Computed values

| formula | space group | system | method | remark | result |
|---|---|---|---|---|---|
| VNi3P3 | P21/m | - | r²SCAN+rVV10 | the magnetic order is undecided | largest atomic magnetic moment 0.21 Bohr magnetons; μ0M 0.00 T; magnitude of the spin polarization at the Fermi level 0.00 %; ferromagnetic stabilization energy relative to the lowest competing magnetic order -1 meV per magnetic atom |
| BiP2O6F | P42/mcm | - | r²SCAN+rVV10 | - | formation enthalpy -2.07 eV/atom |
| B6S | R-3m | - | r²SCAN+rVV10 | - | mean atomic volume 8.8 Å3/atom |
| Ta3SiBi2 | P-1 | - | r²SCAN+rVV10 | - | mean atomic volume 22.2 Å3/atom |
| Ca3Mn4Bi4Te | R-3m | - | r²SCAN+rVV10 | - | mean atomic volume 28.4 Å3/atom |
| Ga2WN4 | R-3 | no spin | r2SCAN | - | calculated bandgap energy 2.61 eV |
| MgCo3Zn2 | R3m | - | r2SCAN | - | mean atomic volume 13.2 Å3/atom |
| MgBeS2 | P3m1 | - | r²SCANh | - | calculated bandgap energy 3.97 eV |
| MnTcO3 | Pnma | - | HSE06 | - | calculated bandgap energy 2.00 eV |
| ZnGaMoO4 | R3m | start: HSE06 | G₀W₀@HSE06 | - | QP energy gap Eg from HSE06-based G0W0 2.57 eV; smallest same-spin direct gap from G0W0 on top of HSE06 2.64 eV; exchange splitting of the conduction band minimum from G0W0 on top of HSE06 0.00 eV; splitting between majority- and minority-spin valence band edges in HSE06-based G0W0 0.00 eV |
| BiNb2O7 | P63/mmc | - | r²SCAN+rVV10 | - | mean atomic volume 14.4 Å3/atom |
| UNb3 | P21/m | - | r2SCAN | the magnetic order is undecided | magnetic moment per atom 0.05 μ_B/atom |
| (1 3 0)-oriented Sc3HfH8 surface | Cmmm | - | r2SCAN | - | E_surf 1.39 J/m² |
| AgMn4AsTe3 | Pmm2 | - | r²SCAN+rVV10 | - | magnetic moment per atom 0.00 μ_B/atom |
| Ba2Sb2Te5 | P21/c | - | r2SCAN | - | calculated direct band gap 1.17 eV |
| Ti6Cr6Ge3SiSb2 | P-6 | - | r2SCAN | - | magnetic moment per atom 0.60 μ_B/atom |